Calculated properties

PBEsol+D3(BJ) run on Al (Fm-3m), -1% biaxial strain in the (001) plane (remark: doubtful) finished: strain energy per atom = 2.380 meV atom⁻¹
LDA run on ordered Cd0.5Hg0.5Te (P3m1), +1.5% biaxial strain parallel to (0001) (remark: without LO-TO splitting) finished: highest optical phonon frequency at Γ = 148 cm⁻¹
r²SCAN run on CuCo4Ni3 (P-4m2) finished: near-Fermi-level density of states (DOS, window half-width ≈ 0.2 eV) = 1.009 states/eV per atom, spin polarisation near the Fermi level = -71.81 %, max. atomic spin moment m_s = 1.898 Bohr magnetons
GGA-PBE run on ReMoO6 (P2_1/m) finished: a = 6.601 Å, lattice constant b = 5.364 Å, lattice constant c = 6.603 Å, D_calc = 5.670 g/cm^3, average nearest-neighbor distance = 1.846 Å, β (conventional cell) = 108.7 °
HSEsol run on HgSnGeO (R3m) finished: calculated bandgap energy = 0.00 eV
LDA run on CsCl-type CsBr (Pm-3m), +1.2% biaxial strain in the (110) plane finished: strain energy per atom = 1.339 meV atom⁻¹, mean in-plane stress σ_∥ (positive = tensile) = 0.477 GPa
LAK run on In2S2Te (I4/mmm) finished: near-Fermi-level density of states (DOS, window half-width ≈ 0.2 eV) = 0.773 states/eV per atom
PBE+D3(BJ) run on SnO (Pmn2_1), +1% uniaxial strain parallel to [001] finished: strain energy per atom = -0.022 meV atom⁻¹, tension-positive uniaxial stress = 0.114 GPa
SevenNet-l3i5 (machine-learned potential) run on Ta3S4 (P63/m) (remark: without LO-TO splitting) finished: highest optical phonon frequency at Γ = 371 cm⁻¹
HSE run on GdYbAl2O6 (P-3m1) (remark: 4f levels left out) finished: calculated bandgap energy = 5.20 eV
LDA run on SiO2 (Ima2) finished: electron band mass = 0.62 m0; vs expt.: SiO2 (amorphous): electron mass = 0.5 m_e (film, tunnelling effective mass, thermally grown thin oxide, Fowler-Nordheim tunnelling)
GGA-PBE run on Ga2Al2GeO8 (C2/m), +2.4% [001] uniaxial strain, lateral dimensions fixed finished: average nearest-neighbor distance = 1.837 Å, shortest O–neighbor distance in the first coordination shell = 1.773 Å, d_max from O to its first coordination shell = 1.974 Å
WC run on B3PAs2 (Imm2) (remark: doubtful) finished: electron band mass = 0.30 m0
r²SCAN run on Al7P4As2Sb (Cm) (remark: doubtful) finished: electron band mass = 0.33 m0
GGA-PBE run on RuCoPtNi (Pmmm) finished: magnetic moment = 0.92 Bohr magnetons per atom
GGA-PBE run on Al2BN3, two-dimensional (2D) nanosheet (remark: without LO-TO splitting) finished: highest optical phonon frequency at Γ = 1126 cm⁻¹
vdW-DF2 run on CoCrGe2 (P2_1), -2% uniaxial strain parallel to [001] finished: near-Fermi-level density of states (DOS, window half-width ≈ 0.2 eV) = 0.716 states/eV per atom, spin polarisation near the Fermi level = -7.75 %, max. atomic spin moment m_s = 0.984 Bohr magnetons
HSE06@PBE run on RbAlHf2S5O (Amm2) finished: calculated smallest direct gap = 2.416 eV
r2SCAN+D4 run on Mg3Zn2CdS3Se3 (P31m) (remark: without LO-TO splitting) finished: highest optical phonon frequency at Γ = 347 cm⁻¹
GGA-PBE run on Mg2CdIn2SiO8 (Cm), +1.6% biaxial strain in the (001) plane (remark: doubtful) finished: direction-averaged hole mass m_h (harmonic mean) = 2.494 m0
vdW-DF run on BaPbZr2O6 (Pmm2) (remark: doubtful) finished: direction-averaged hole mass m_h (harmonic mean) = 1.691 m0
GGA-PBEsol run on Y2Sc4InN7 (R3m) (remark: doubtful: the gap is so narrow that the bands may be inverted) finished: direction-averaged hole mass m_h (harmonic mean) = 0.627 m0
rigid-ion Morse (force field) run on ZrGe2SiO8 (C2/m) finished: V/N = 9.9 Å3/atom
GGA-PBEsol run on HfTlAlBi2 (P-4m2), -0.8% biaxial strain in the (100) plane finished: V/N = 30.6 Å3/atom